compound, symmetry, case, theory, remark, result
TiRh2Al, "I4/mmm, No. 139", "neutral rhodium-site vacancy, calculated in a cell of 32 atoms", mBEEF, -, density of states within about 0.4 eV of the Fermi level 0.352 states/eV per atom
CaAl4, Fmmm, -, PBEsol, -, density of states within about 0.4 eV of the Fermi level 0.366 states/eV per atom; shear modulus (Hill average) 12.56 GPa; Young's modulus (Hill average) 35.18 GPa; Poisson's ratio (Hill average) 0.401; longitudinal speed of sound in a polycrystal 5.650 km/s; transverse speed of sound in a polycrystal 2.300 km/s
Zr3TiSeTe7, P3m1, "neutral Ti-on-Te antisite (site 2 of 7), 36-atom cell", HSE06+D3(BJ), -, density of states within about 0.4 eV of the Fermi level 0.427 states/eV per atom
LaAgZn2, "Fm-3m, No. 225", -, r2SCAN+rVV10+SOC, -, density of states within about 0.4 eV of the Fermi level 0.422 states/eV per atom
WP2, C2/m, -, WC, -, density of states within about 0.4 eV of the Fermi level 0.322 states/eV per atom
V4Ni5, "I4/mmm, No. 139", "cobalt dopant on a nickel site (next to 8 Ni and 4 V), 1 out of 15", r2SCAN, -, density of states within about 0.4 eV of the Fermi level 1.164 states/eV per atom
TiRuIrSn, "I-4m2, No. 119", -, vdW-DF2, -, density of states within about 0.4 eV of the Fermi level 0.382 states/eV per atom
Hf5Si3, "P6_3/mcm, No. 193", "ruthenium dopant on a silicon site, 1 out of 12", r2SCAN+SOC, -, density of states within about 0.4 eV of the Fermi level 0.557 states/eV per atom
La8Ge3Se5, "R-3m, No. 166", -, r2SCAN, -, density of states within about 0.4 eV of the Fermi level 0.286 states/eV per atom
Sc3Ni8In, "R3m, No. 160", "gallium dopant on an indium site, 1 out of 4", PBEsol, -, density of states within about 0.4 eV of the Fermi level 0.826 states/eV per atom
Au3In4Sb2, "P3m1, No. 156", "nickel dopant on a gold site (next to 7 In and 1 Sb), 1 out of 12", HSE06, -, density of states within about 0.4 eV of the Fermi level 0.302 states/eV per atom
BaMg6Ag4, "P-6m2, No. 187", -, PBEsol, -, density of states within about 0.4 eV of the Fermi level 0.537 states/eV per atom
Ti4GaC2S, "P-6m2, No. 187", "zinc dopant on a gallium site, 1 out of 4", PBEsol, -, density of states within about 0.4 eV of the Fermi level 0.378 states/eV per atom
CaPt2Ga2, "P4/nmm, No. 129", "neutral calcium-site vacancy, calculated in a cell of 30 atoms", r2SCAN+SOC, -, density of states within about 0.4 eV of the Fermi level 0.393 states/eV per atom
NbSe2, "P6_3/mmc, No. 194", "bromine dopant on a selenium site (site 2 of 2), 1 out of 32", MS0, "doubtful: the cells may differ in a second way, such as a distortion that only some of them made, so their differences needn't come from the stated change", density of states within about 0.4 eV of the Fermi level 0.528 states/eV per atom
Ba6PtNi, "P-31c, No. 163", "cobalt dopant on a platinum site, 1 out of 4", LDA, -, density of states within about 0.4 eV of the Fermi level 0.754 states/eV per atom
ZrBi, "P2_13, No. 198", -, HSE06, -, density of states within about 0.4 eV of the Fermi level 0.387 states/eV per atom
W, "Pm-3n, No. 223", "substitutional sodium dopant (14-fold site), 1 out of 32", HSE06, -, density of states within about 0.4 eV of the Fermi level 0.335 states/eV per atom
CuInCr4Se8, "I-4m2, No. 119", -, PBEsol, -, density of states within about 0.4 eV of the Fermi level 0.258 states/eV per atom; spin polarisation near the Fermi level 74.35 %; largest spin moment on one atom 2.888 μB
LaCu6In6, "C2/m, No. 12", -, HSE06, -, density of states within about 0.4 eV of the Fermi level 0.217 states/eV per atom
Hf2Zr5C7, "R-3m, No. 166", -, OFR2, -, density of states within about 0.4 eV of the Fermi level 0.152 states/eV per atom
Rh7Sn, "Fm-3m, No. 225", "lead dopant on a tin site, 1 out of 4", r2SCAN, -, density of states within about 0.4 eV of the Fermi level 1.054 states/eV per atom
Zr2WGe2, "P4/mbm, No. 127", "tantalum dopant on a zirconium site, 1 out of 12", r2SCAN, -, density of states within about 0.4 eV of the Fermi level 0.343 states/eV per atom
La2AgBi, "P4/mmm, No. 123", "neutral antisite silver on the bismuth sublattice, calculated in a cell of 32 atoms", PBEsol, -, density of states within about 0.4 eV of the Fermi level 0.946 states/eV per atom
VW2B2, "P4/mbm, No. 127", "gallium dopant on a boron site, 1 out of 12", HSE06, -, density of states within about 0.4 eV of the Fermi level 0.328 states/eV per atom
Ta2WVS8, "Pmm2, No. 25", "phosphorus dopant on a sulfur site (next to 1 Ta and 2 V), 1 out of 16", r2SCAN+D3(BJ)-ATM, -, density of states within about 0.4 eV of the Fermi level 0.341 states/eV per atom; spin polarisation near the Fermi level 12.31 %; net spin moment of the cell 2.991 μB; largest spin moment on one atom 1.146 μB
LaZnSi, "I4_1md, No. 109", "neutral silicon-site vacancy, calculated in a cell of 30 atoms", HSE06, -, density of states within about 0.4 eV of the Fermi level 0.498 states/eV per atom
YCu3Al2, "Cmmm, No. 65", "neutral antisite yttrium on the copper sublattice (12-fold site), calculated in a cell of 36 atoms", HSE06, -, density of states within about 0.4 eV of the Fermi level 0.314 states/eV per atom
Pu2TaRh9, "P-3m1, No. 164", -, PBEsol+SOC, "doubtful: a missing or small moment may come from starting with too little spin, or none", density of states within about 0.4 eV of the Fermi level 1.757 states/eV per atom; energy of mixing from PuRh3 and TaRh3 in the Pm-3m structure 16.21 meV/atom
Ti5Si3O, "P6_3/mcm, No. 193", "zirconium dopant on a titanium site (8-fold site), doped with 10% zirconium", LDA, -, density of states within about 0.4 eV of the Fermi level 0.576 states/eV per atom
CaCuO2, "Cmcm, No. 63", "neutral calcium-site vacancy, calculated in a cell of 32 atoms", HSE06, -, density of states within about 0.4 eV of the Fermi level 0.129 states/eV per atom
Hf2WTiO8, C2, "neutral O vacancy (next to 2 Hf and 1 Ti), 36-atom cell", r2SCAN, -, density of states within about 0.4 eV of the Fermi level 0.226 states/eV per atom; spin polarisation near the Fermi level 79.80 %; net spin moment of the cell 5.965 μB; largest spin moment on one atom 0.696 μB